Compound & Space group & Case & Method & Remark & Result \\
\hline
CoGa2Al6 & P-62m & (10-10) surface, 17.8 Å film & LDA & - & N(E) within ~0.2 eV of EF 0.329 states/eV per atom \\
Au2Cu3 & R-3m & - & r2SCAN & - & N(E) within ~0.2 eV of EF 0.280 states/eV per atom \\
Ni₆Pd₂N & Fm3̄m, no. 225 & - & r2SCAN+rVV10 & - & N(E) within ~0.2 eV of EF 1.251 states/eV per atom \\
YLa₄Se₅ & I4/mmm, no. 139 & - & r2SCAN & - & N(E) within ~0.2 eV of EF 0.592 states/eV per atom \\
In₃Mg₂Ca₃(010) surface & Immm, no. 71 & thickness t = 4.9 Å & r2SCAN+D3(BJ)-ATM & doubtful & N(E) within ~0.2 eV of EF 0.347 states/eV per atom \\
Ta3Ni2 & I4/mmm & - & r2SCAN+rVV10 & - & N(E) within ~0.2 eV of EF 0.692 states/eV per atom \\
HgTi & - & (101) thin film, about 14 Å thick, with palladium in place of the outermost mercury & r2SCAN & - & N(E) within ~0.2 eV of EF 0.653 states/eV per atom; spin polarization ratio near the Fermi energy 20.39 %; maximum site-projected spin moment 1.275 μB \\
CoB & Pnma, no. 62 & - & r2SCAN & - & N(E) within ~0.2 eV of EF 0.172 states/eV per atom \\
BiIn₅Ag₂Ni₂(112̄0) surface & P3m1, no. 156 & thickness t = 9.0 Å & HSE06 & - & N(E) within ~0.2 eV of EF 0.354 states/eV per atom \\
Nb2IrAl3 & P63/mmc & (10-10) surface, 13.4 Å film & r2SCAN & - & N(E) within ~0.2 eV of EF 0.459 states/eV per atom \\
SnNiLa₃(101̄0) surface & P6₃/mmc, no. 194 & thickness t = 6.4 Å & PBEsol & doubtful & N(E) within ~0.2 eV of EF 1.040 states/eV per atom \\
Ni₄Zr₃Si₂(101̄0) surface & P6̄2m, no. 189 & thickness t = 21.8 Å & PBEsol & - & N(E) within ~0.2 eV of EF 0.946 states/eV per atom \\
ZnTi₂Zr₃ & - & (110) thin film, around 9 Å in thickness & HSE06 & - & N(E) within ~0.2 eV of EF 0.934 states/eV per atom \\
MoW₄Nb & P3m1, no. 156 & - & r2SCAN+SOC & - & N(E) within ~0.2 eV of EF 0.353 states/eV per atom \\
Sn₂NiMg & Cmmm, no. 65 & - & HSE12s & - & N(E) within ~0.2 eV of EF 0.285 states/eV per atom; Fermi-surface average of vF 8.439 10⁵ m/s \\
Zr₂YCa₃N₆(010) surface & C2/m, no. 12 & thickness t = 5.0 Å & HSE06 & - & N(E) within ~0.2 eV of EF 0.330 states/eV per atom \\
Ni₂PdSc₃(110) surface & P4/mmm, no. 123 & thickness t = 9.0 Å & HSE06 & - & N(E) within ~0.2 eV of EF 0.450 states/eV per atom \\
CuAg₃ & P4/mmm, no. 123 & - & r2SCAN+SOC & - & N(E) within ~0.2 eV of EF 0.270 states/eV per atom; Fermi-surface average of vF 10.49 10⁵ m/s \\
Ru2CoAl2 & I4/mmm & - & HISS & - & N(E) within ~0.2 eV of EF 0.215 states/eV per atom; spin polarization ratio near the Fermi energy 16.08 %; maximum site-projected spin moment 2.466 μB \\
LaRhAsF & P4/nmm & (100) surface, 12.0 Å film & PBEsol & - & N(E) within ~0.2 eV of EF 0.353 states/eV per atom \\
Al₄Ir₂Mn & - & (0001) thin film, slab thickness of about 13 Å, indexed in the ordered cell, Al atoms nearest the surface replaced with In & PBEsol & - & N(E) within ~0.2 eV of EF 0.436 states/eV per atom; spin polarization ratio near the Fermi energy -32.91 %; maximum site-projected spin moment 3.139 μB \\
GaHf₄GeC₂(112̄0) surface & P6̄m2, no. 187 & thickness t = 6.5 Å & HSE06 & - & N(E) within ~0.2 eV of EF 0.474 states/eV per atom \\
monoclinic VTe₂ & - & - & HSE03 & - & N(E) within ~0.2 eV of EF 0.285 states/eV per atom; spin polarization ratio near the Fermi energy -10.79 %; maximum site-projected spin moment 2.156 μB \\
Au₃V(100) surface & P4/nmm, no. 129 & thickness t = 6.2 Å & r2SCAN+SOC & - & N(E) within ~0.2 eV of EF 0.540 states/eV per atom \\
Pd6Ag2B & Fm-3m & (111) surface, 4.6 Å film & r2SCAN & doubtful & N(E) within ~0.2 eV of EF 0.469 states/eV per atom \\
CoFe₆ & - & (112̄0) thin film, ~10 Å slab cut parallel to {321} of the cubic parent structure, with Ru occupying the outermost Fe sites & LDA & - & N(E) within ~0.2 eV of EF 1.303 states/eV per atom; spin polarization ratio near the Fermi energy 1.48 %; maximum site-projected spin moment 2.638 μB \\
WNb & P4/nmm, no. 129 & - & TM & - & N(E) within ~0.2 eV of EF 0.628 states/eV per atom; Fermi-surface average of vF 6.923 10⁵ m/s \\
BaNiGe & - & (001) film, about 8 Å thick (on the ordered crystal's own axes), with Sn for the outermost Ge & WC & - & N(E) within ~0.2 eV of EF 0.875 states/eV per atom \\
Sn₂AgAu(001) surface & P2₁/m, no. 11 & thickness t = 14.1 Å & vdW-DF & doubtful & N(E) within ~0.2 eV of EF 0.370 states/eV per atom \\
CuAg₆(112̄0) surface & R3̄, no. 148 & thickness t = 3.7 Å & HSE06 & - & N(E) within ~0.2 eV of EF 0.236 states/eV per atom \\
Co₂Mo₂W(110) surface & I4mm, no. 107 & thickness t = 8.8 Å & HSE12 & - & N(E) within ~0.2 eV of EF 0.339 states/eV per atom; spin polarization ratio near the Fermi energy 16.32 %; maximum site-projected spin moment 1.917 μB \\
Ta3TiC4 & - & (11-20) film, about 8 Å thick ({110} on the underlying cubic axes), with V for the outermost Ta & r2SCAN & - & N(E) within ~0.2 eV of EF 0.411 states/eV per atom \\